Computed values

Within PBEsol, KErTe<sub>2</sub> (No. 166) is found to have a formation energy from the elements of -1.3 eV/atom.